| Crystal | Symmetry | Case | Method | Principal ¹³C hyperfine coupling constant of smallest magnitude [MHz] | Intermediate-magnitude principal value of the ¹³C hyperfine tensor [MHz] | A(¹³C) principal value (largest in magnitude) [MHz] | Core-polarization correction to the ¹³C Fermi-contact hyperfine coupling [MHz] |
|---|---|---|---|---|---|---|---|
| 4H-SiC | P63mc | Ag on Si's site, 4H polytype, charge 0, spin 3/2, on the hexagonal site of Si, about C3v symmetry, nucleus: C with 3 Si at 1.85 Å and 1 Ag at 2.15 Å, 2.15 Å from the atom with the most spin, mean of 4 alike | DFT-HSE06 | 2.04 | 2.25 | 41.2 | -16.5 |
| C | Fd-3m, No. 227 | Be–Sn defect pair (Be_C–Sn_C), charge -1, spin 1/2, about C3v symmetry, nucleus: C with 4 C at 1.52 to 1.57 Å and 1 Be at 2.06 Å, 2.06 Å from the atom with the most spin, mean of 3 alike | DFT-HSE06 | 20.0 | 20.1 | 26.5 | -0.17 |